DFT results

[PBE] Co2 Ir1 Ni1 in P4/mmm, at 16 GPa (remark: doubtful): lattice constant c = 6.861 Å